When the (010) surface of MgLa2Co2 (C2/m) (11.4 Å film) is calculated with DFT-HSE06 (remark: doubtful: it includes the strain energy of another functional's geometry), the surface energy is 0.9 J/m2.

We ran DFT-r2SCAN on ZrSc3Ir6In4 (Pm) and found that its mean distance from Sc to its 11 nearest neighbours is 2.949 Å and its mean distance from Zr to its 11 nearest neighbours is 2.989 Å.

When a neutral S interstitial (S_{i}) in Sc8P3Te3S (R-3m) (calculated in a cell of 30 atoms) is calculated with DFT-PBEsol, the density of states within about 0.4 eV of the Fermi level is 0.475 states/eV per atom.

We ran DFT-PBEsol on substitutional Fe on the Ru site (Fe_{Ru}) (next to 4 Mo, 4 Ni and 4 Ru) in MoRu4Ni3 (Pmm2) (substitution level 1/16) and found that its density of states within about 0.4 eV of the Fermi level is 1.183 states/eV per atom, its spin polarisation near the Fermi level is 0.38 %, its net spin moment of the cell is 1.186 μB and its largest spin moment on one atom is 1.511 μB.

When substitutional Ga on the Si site (Ga_{Si}) (5-fold site) in LaRhSi3 (I4mm) (with 16.7% gallium) is calculated with DFT-r2SCAN, the lattice constant a is 4.284 Å, the lattice constant c is 9.966 Å, the mean distance from the doped site to its 5 nearest neighbours is 2.665 Å and the change in volume per atom is 1.685 %.

We ran DFT-HSE06 on substitutional Pt on the Cu site (Pt_{Cu}) (next to 2 Cu) in La3NiCu3 (P-1) (substitution level 1/12) and found that its density of states within about 0.4 eV of the Fermi level is 0.570 states/eV per atom.

When a Rb2KCoH6(110) slab (Fm-3m) (11.7 Å thick) is calculated with DFT (LDA), the ionization potential is 2.9 eV.

When a PbSn2Te3(100) slab (Immm) (9.0 Å thick) is calculated with WC, the electron affinity is 3.8 eV.

We ran sX-LDA on NaTi2Cl6 (P-31m) and found that its calculated gap between filled and empty levels is 1.073 eV and its largest spin moment on one atom is 1.324 μB.

We ran DFT-HSE06 on a slab model of the (100) surface of Rh4Ni5 (t_film ≈ 8 Å, surface ∥ parent {110}_cubic, outermost Ni → Fe) and found that its density of states within about 0.2 eV of the Fermi level is 0.309 states/eV per atom, its spin polarisation near the Fermi level is -32.46 % and its largest spin moment on one atom is 3.581 μB.

We ran r2SCAN+SOC on the (101) surface of CaV2Ga4 (I4/mmm) (12.1 Å film) and found that its work function is 4.7 eV.

When neutral antisite Hf on the Cu sublattice (Hf_{Cu}) in HfCu4Al (F-43m) (calculated in a cell of 48 atoms) is calculated with OFR2, the density of states within about 0.4 eV of the Fermi level is 0.464 states/eV per atom.

When a neutral O interstitial (O_{i}) in TaRuPt2 (P4/mmm) (calculated in a cell of 32 atoms) is calculated with DFT-r2SCAN, the density of states within about 0.4 eV of the Fermi level is 0.560 states/eV per atom.

When a neutral Mg-on-Hf antisite in MgY2HfO6 (R3) (40-atom cell) is calculated with DFT-HSE06, the net spin moment of the cell is 2 μB.

We ran DFT-r2SCAN on a neutral Mg vacancy (V_{Mg}) (7-fold site) in Mg8Pd2Sn3 (Cmmm) (calculated in a cell of 26 atoms) (remark: doubtful: the result may have an error that comes from the set-up or the analysis) and found that its mean outward shift of the defect site's first shell of neighbours is 0.060 Å.

When the (101) surface of W2Mo5 (I4/mmm) (9.3 Å film) is calculated with DFT-r2SCAN, the work function is 3.8 eV.

When substitutional Ba on the La site (Ba_{La}) (site 2 of 2) in triclinic La2W2O9 (substitution level 1/4) is calculated with r2SCANh, the calculated widest gap near the Fermi level is 2.475 eV, the calculated gap between filled and empty levels is 2.026 eV, the net spin moment of the cell is 1 μB and the largest spin moment on one atom is 0.571 μB.

When a neutral Pd vacancy (Vac_{Pd}) (site 5 of 5) in Y3VPd12 (P4/mmm) (calculated in a cell of 32 atoms) is calculated with DFT-PBEsol, the density of states within about 0.4 eV of the Fermi level is 0.524 states/eV per atom.

We ran SCAN+rVV10 on a Ti3TaC2N2(11-20) slab (R-3m) (7.6 Å thick) and found that its density of states within about 0.2 eV of the Fermi level is 0.393 states/eV per atom.

We ran WC on substitutional F on the O site (F_{O}) (4-fold site) in yttrium zirconate (C2/m) (substitution level 1/21) and found that its net spin moment of the cell is 1 μB and its largest spin moment on one atom is 0.261 μB.

We ran HSE03 on substitutional Sc on the Ag site (Sc_{Ag}) in phi-AgIn2 (I4/mcm) (substitution level 1/8) and found that its density of states within about 0.4 eV of the Fermi level is 0.403 states/eV per atom.

We ran DFT (LDA) on substitutional Sn on the Ga site (Sn_{Ga}) in Ta4ZnGaC2 (P-6m2) (substitution level 1/4) and found that its density of states within about 0.4 eV of the Fermi level is 0.392 states/eV per atom.

When lithium selenate (P4122) is calculated with DFT-HSE06, the calculated band gap is 4.0 eV.

We ran DFT-HSE06 on strontium peroxide (Immm) and found that its lattice constant a is 4.210 Å, its lattice constant b is 4.450 Å, its lattice constant c is 4.907 Å, its density is 4.321 g/cm³, its mean distance to the nearest neighbour is 1.841 Å and its mean distance from Sr to its 8 nearest neighbours is 2.569 Å. In the lab, SrO2 (tetragonal, I4/mmm) shows a density of 4.78 g/cm³ (298 K).

When a Ga3Al2SbN3As3(10-10) slab (P31m) (5.1 Å thick) is calculated with DFT-PBEsol, the ionization potential is 4.7 eV.

We ran DFT-PBEsol on a PdNi3(11-20) slab (R-3m) (6.4 Å thick) and found that its mean distance to the nearest neighbour is 2.391 Å, its distance between the film's outermost nuclei is 5.439 Å and its shortest distance between two atoms is 2.321 Å.

When substitutional Sb on the Se site (Sb_{Se}) (next to 3 W) in WMoS2Se2 (P3m1) (with 12.5% antimony) is calculated with TASK (remark: doubtful: the moment doesn't fit the electron count, so bands are partly filled on this k-mesh), the net spin moment of the cell is 0.875 μB and the largest spin moment on one atom is 0.112 μB.

When SiSbSe3 (R-3) is calculated with HSE06+D3, the lattice constant a is 6.678 Å, the lattice constant c is 20.77 Å, the density is 4.805 g/cm³, the mean distance to the nearest neighbour is 2.402 Å and the mean spacing of the layers is 6.922 Å.

When an AuSnSb(001) slab (P213) (13.3 Å thick) is calculated with WC (remark: doubtful), the density of states within about 0.2 eV of the Fermi level is 0.334 states/eV per atom.

We ran DFT (LDA) on a neutral Ge vacancy (V_{Ge}) (site 3 of 9) in ordered Ge0.5625Si0.4375 (Cm) (48-atom host supercell, Si-rich regime) (remark: doubtful: it includes the strain energy of another functional's geometry) and found that its formation energy is 3.1 eV.

We ran MS-B86bl on substitutional Sb on the Ge site (Sb_{Ge}) in ordered Sn0.4Ge0.2Si0.4 (C2/m) (substitution level 1/6) (remark: doubtful: it includes the strain energy of another functional's geometry) and found that its substitution energy is 0.9 eV.

When a neutral Cl-on-Br antisite in Tl2WCl4Br2 (C2/m) (36-atom cell, from the pure elements) is calculated with DFT-r2SCAN, the formation energy is -0.4 eV.